DFT results

## HfZrO4 (P21), Pd on Hf's site, an ordered alloy
DD-RSH-CAM results
remark: less sure for a partly filled d or f shell
(+1/0) level relative to the valence band maximum: 1.69 eV
(+1/0) level's depth below the conduction band minimum: 5.03 eV
(0/−1) level relative to the valence band maximum: 2.39 eV
(0/−1) level's depth below the conduction band minimum: 4.33 eV
(−1/−2) level relative to the valence band maximum: 2.92 eV
(−1/−2) level's depth below the conduction band minimum: 3.80 eV

## an extra Co atom in amorphous Ta2O5, mean over cells' lowest sites
DD-PBE0 on r2SCAN geometries results
remark: not checked against measurements; a learned potential made the glass
(+3/+2) level relative to the valence band maximum: 1.52 eV
(+2/+1) level relative to the valence band maximum: 4.28 eV

## Al adatom on freestanding monolayer 1T-SnS2
r2SCAN+rVV10 + SOC results
remark: a shallow level, mostly set by the cell's size; depends on the cell's size; the adatom has sunk in, nearly as a split interstitial; the same atoms are lower as another defect; such values missed their lab check
(+1/0) level relative to the valence band maximum: 1.53 eV
(+1/0) level's depth below the conduction band minimum: 0.42 eV
absolute (+1/0) transition level (vacuum level = 0): -5.58 eV

## α-quartz SiO2, B_Si–Mg_Si pair, minimum-energy configuration at every charge state
DD-r2SCAN results
remark: not checked against measurements
(−1/−2) level relative to the valence band maximum: 4.78 eV
pressure dependence of the (-1/-2) level above E_V, d(E_T − E_V)/dP: -76 meV/GPa
pressure derivative of the (-1/-2) level depth below the conduction-band minimum: 204 meV/GPa